Calculations on monoclinic CaMnHf2Se6 (space group C2/m) with r²SCAN yield a ρ of 5.87 g/cm^3, a formation energy with respect to competing phases of 27 meV/atom and a cohesive energy of 4.88 eV per atom.

Calculations on tetragonal Pd8Sb (space group I4/mmm) with r²SCAN yield a ρ of 11.65 g/cm^3, a formation energy with respect to competing phases of 1 meV/atom, a cohesive energy of 4.14 eV per atom and a D(EF) of 0.99 per eV per atom.

With r2SCAN+rVV10, we obtain for trigonal LuY5Cu6Ge6 (space group P31m) a ρ of 7.15 g/cm^3, a formation energy with respect to competing phases of 5 meV/atom, a cohesive energy of 4.96 eV per atom and a D(EF) of 0.17 per eV per atom.

Calculations on cubic CsSrBSe3 (space group P213) (spin polarization neglected) with r2SCAN+rVV10 yield a ρ of 3.55 g/cm^3 and a cohesive energy of 4.12 eV per atom.

Calculations on monoclinic PdIn2Se4 (space group P21/c) with r2SCAN+rVV10 yield a ρ of 6.25 g/cm^3, a formation energy with respect to competing phases of 6 meV/atom and a cohesive energy of 3.52 eV per atom.

Calculations on tetragonal WO2 (space group P42/mnm) with r2SCAN+U yield a ρ of 10.23 g/cm^3 and a D(EF) of 0.052 per eV per atom. Experiment gives WO2 (monoclinic, P21/c) a density of 10.8 g/cm³ (298 K).

With r²SCAN, we obtain for orthorhombic CoAg6Sn (space group Pmmm) a ρ of 9.96 g/cm^3, a formation energy with respect to competing phases of 38 meV/atom, a cohesive energy of 3.11 eV per atom and a D(EF) of 0.35 per eV per atom.

With r²SCAN, we obtain for Sr3SnOS4 (space group Pca21) (no spin) a ρ of 3.95 g/cm^3 and a cohesive energy of 4.58 eV per atom.

With r²SCAN, we obtain for orthorhombic LiSiON (space group Pca21) a ρ of 2.76 g/cm^3, a formation energy with respect to competing phases of -15 meV/atom and a cohesive energy of 5.51 eV per atom.

With r2SCAN+U, we obtain for rhombohedral Ni4AlGeO8 (space group R3m) a ρ of 5.61 g/cm^3 and a formation energy with respect to competing phases of 60 meV/atom.

Calculations on hexagonal In4As2S3 (space group P63/mmc) with r2SCAN+rVV10 yield a ρ of 5.06 g/cm^3, a formation energy with respect to competing phases of 108 meV/atom, a cohesive energy of 3.36 eV per atom and a D(EF) of 0.02 per eV per atom.

Calculations on orthorhombic Fe2Pt5Al (space group Cmmm) with r²SCAN yield a ρ of 16.04 g/cm^3, a formation energy with respect to competing phases of 11 meV/atom, a cohesive energy of 5.68 eV per atom and a D(EF) of 0.43 per eV per atom.

With r2SCAN+U, we obtain for triclinic Ca5MgFe4(CO2)2(CO3)12 (space group P1) a ρ of 2.79 g/cm^3 and a formation energy with respect to competing phases of 13 meV/atom.

With r²SCAN, we obtain for orthorhombic Y4B (space group Cmmm) a ρ of 4.10 g/cm^3, a formation energy with respect to competing phases of 171 meV/atom and a cohesive energy of 4.55 eV per atom.

With r²SCAN, we obtain for delafossite AgAlO2 (space group R-3m) a ρ of 6.29 g/cm^3, a formation energy with respect to competing phases of -59 meV/atom and a cohesive energy of 5.22 eV per atom.

With r²SCAN, we obtain for orthorhombic CoNiGaAs (space group Pmn21) (spin polarization neglected) a ρ of 8.28 g/cm^3, a cohesive energy of 4.01 eV per atom and a D(EF) of 0.387 per eV per atom.